{"compound": "amorphous InGaZnO4 (cooled at 3 K/ps)", "system": "Zn atom (bonded to 4 O; 3.51 Å from the defect) at interstitial H (charge -1; as H on metal; nearest metals Zn at 1.8 Å, In at 1.9 Å, Zn at 2.5 Å, In at 3.4 Å and Zn at 3.5 Å)", "method": "LAK on r²SCAN geometries", "remark": "such values missed their lab check; a learned potential made the glass; usually not the lowest form at this charge; includes a lasting rearrangement of the glass", "quadrupole coupling C_Q of ⁶⁷Zn [MHz]": -12.1}